Formula & Space group & Theory & Remark & Result \\
\hline
Mn₂CoNi₅ & Pmmm & revPBE & - & net moment 1.21 μB/atom \\
NbW2MoSe8 & P-6m2 & GFN1-xTB (tight binding) & - & volume 18.8 Å³/atom \\
Be & P4₂/mnm & r2SCAN & doubtful: it includes the strain energy of another functional's geometry & energy relative to the hcp structure 57.05 meV/atom \\
Hf6Ni16Ge7 & Fm-3m & PBE & - & energy of formation -0.59 eV/atom \\